Computed values

r2SCAN+rVV10 with HSE06 band edges gives Pmn21 Ag3PS4(110) on P63mc AlN(10-10) a valence offset (film less substrate) of 1.21 eV and a conduction offset (film less substrate) of -2.13 eV.
r2SCAN+rVV10 with HSE06 band edges gives monolayer phosphorene stacked on monolayer PtS2 (remark: this method failed a lab check: barrier for holes) a hole barrier from the lower sheet into the upper of -1.40 eV.